DFT results

Task: estimate the GGA-PBEsol result for ordered Ba₀.₅Sr₀.₅ZrO₃ [Fm-3m, No. 225].
Answer: density 5.793 g/cm³, mean distance to the nearest neighbour 2.254 Å, lattice constant a 8.326 Å and mean distance from the Zr site to its 6 nearest neighbours 2.082 Å